| crystal | space group | system | method | remark | result |
|---|---|---|---|---|---|
| HfO2 | Pca21 | Sn on Hf's site | HSE06 hybrid DFT | this charge state isn't settled | shortest Sn–O bond length, q = +2 2.00 angstrom; off-center distance of the Sn dopant, charge state +2 0.18 angstrom; shortest Sn–O bond length, q = 0 2.01 angstrom; off-center distance of the Sn dopant, charge state 0 0.07 angstrom; shortest Sn–O bond length, q = -2 2.16 angstrom; off-center distance of the Sn dopant, charge state -2 0.14 angstrom |
| tetragonal BaTiO3 | P4mm | Sn on Ti's site | r2SCAN meta-GGA | the perfect host is probably unstable at 0 K; this charge state isn't settled | shortest Sn–O bond length, q = +1 2.04 angstrom; off-center distance of the Sn dopant, charge state +1 0.10 angstrom |
| B1 magnesia | - | Sn incorporated on the Mg sublattice | HSE06 hybrid DFT | - | shortest Sn–O bond length, q = +2 2.05 angstrom; off-center distance of the Sn dopant, charge state +2 0.01 angstrom |
| ceria (cerium(IV) oxide) | Fm-3m | Sn incorporated on the Ce sublattice | HSE06 hybrid DFT | this charge state isn't settled | shortest Sn–O bond length, q = 0 2.02 angstrom; off-center distance of the Sn dopant, charge state 0 0.01 angstrom |